Calculated properties

Pt2GeSn [Pmmn] by HSE06 (remark: doubtful: it includes the strain energy of another functional's geometry) -> formation energy -0.6 eV/atom
Ti2VNb2Cr2 [C2/m] by mBEEF (remark: doubtful: it includes the strain energy of another functional's geometry) -> formation energy 0.2 eV/atom